Calculated properties

r2SCAN predicts that Na2Mg2SbBi (P4mm, No. 99) has a m_e* of 0.12 m_0. PET-OMAD-S (machine-learned potential) predicts that MgAg2PbS4 (P-42m) has a C44 of 24.12 GPa, a polycrystalline Poisson's ratio ν (Hill average) of 0.361, a polycrystalline P-wave velocity of 3.950 km s⁻¹, a v_t (polycrystal) of 1.840 km s⁻¹ and a θ_D from elastic constants of 213.8 K.